Simulation summary

CH2N(CH2)CH2CH2N adsorbed on the Al-terminated Ni2Al3(10-11) surface was studied in rev-vdW-DF2, where its shortest bond from adsorbate C to surface Al equals 2.05 Å, its shortest bond from adsorbate N to surface Al equals 2.00 Å, its longest C-N bond length within the adsorbate equals 1.53 Å and its C-C bond length within the adsorbate equals 1.53 Å.
Within rev-vdW-DF2, Ru(acac)3 adsorbed on Al-terminated RuAl(100) precovered with 1.9 CH3CH(CH2)CH3 per nm² (1.61 nm² cell, acac: acetylacetonate) is found to have a shortest bond from adsorbate C to surface Al of 2.14 Å, a shortest bond from adsorbate O to surface Al of 1.84 Å, a longest C-C bond length within the adsorbate of 1.52 Å, a longest Ru-O bond length within the adsorbate of 2.38 Å and a longest C-O bond length within the adsorbate of 1.46 Å.